{"compound": "ligand-exchange pathway from IrCl(CO)₃ + SiH₂Cl₂ to IrH(CO)₃ + SiHCl₃ in the gas phase", "method": "transition-state theory with Eckart tunneling on CCSD(T)//ωB97X-D3(BJ)", "remark": "not checked against measurements; its basis overbinds saddles with such heavy atoms, so the barrier is probably too low", "log10 of the high-pressure-limit rate constant (cm³ molecule⁻¹ s⁻¹) at 100 °C": -20.8, "log10 of the high-pressure-limit rate constant (cm³ molecule⁻¹ s⁻¹) at 200 °C": -19.7, "log10 of the high-pressure-limit rate constant (cm³ molecule⁻¹ s⁻¹) at 300 °C": -18.9, "log10 of the high-pressure-limit rate constant (cm³ molecule⁻¹ s⁻¹) at 400 °C": -18.4}
{"compound": "ligand-exchange pathway from AlH₂(CH₃) + SiH₄ to AlH₃ + SiH₃CH₃ in the gas phase", "method": "transition-state theory with Eckart tunneling on PW6B95-D3(BJ)//ωB97X-D3(BJ)", "remark": "not checked against measurements", "log10 of the high-pressure-limit rate constant (cm³ molecule⁻¹ s⁻¹) at 100 °C": -25.7, "log10 of the high-pressure-limit rate constant (cm³ molecule⁻¹ s⁻¹) at 200 °C": -23.1, "log10 of the high-pressure-limit rate constant (cm³ molecule⁻¹ s⁻¹) at 300 °C": -21.4, "log10 of the high-pressure-limit rate constant (cm³ molecule⁻¹ s⁻¹) at 400 °C": -20.1}
{"compound": "vapor-phase oxidative addition (OA) step RhCl(CO)₂ + HBr → RhHBrCl(CO)₂", "method": "transition-state theory with Eckart tunneling on ωB97M-V//ωB97X-D3(BJ)", "remark": "this method missed its lab check on rates; overstated, as the saddle lies below the reactants; may be far slower at low pressure", "log10 of the high-pressure-limit rate constant (cm³ molecule⁻¹ s⁻¹) at 100 °C": -9.9, "log10 of the high-pressure-limit rate constant (cm³ molecule⁻¹ s⁻¹) at 200 °C": -10.5, "log10 of the high-pressure-limit rate constant (cm³ molecule⁻¹ s⁻¹) at 300 °C": -10.9, "log10 of the high-pressure-limit rate constant (cm³ molecule⁻¹ s⁻¹) at 400 °C": -11.2}
{"compound": "the gas-phase ligand exchange AlH(CH3CH(CH3)O)(CH3) + SiH4 → AlH2(CH3CH(CH3)O) + SiH3CH3", "method": "transition-state theory with Eckart tunneling on PBE0-D3(BJ)//ωB97X-D3(BJ)", "remark": "not checked against measurements", "log10 of the high-pressure-limit rate constant (cm³ molecule⁻¹ s⁻¹) at 100 °C": -27.9, "log10 of the high-pressure-limit rate constant (cm³ molecule⁻¹ s⁻¹) at 200 °C": -25.0, "log10 of the high-pressure-limit rate constant (cm³ molecule⁻¹ s⁻¹) at 300 °C": -23.1, "log10 of the high-pressure-limit rate constant (cm³ molecule⁻¹ s⁻¹) at 400 °C": -21.7}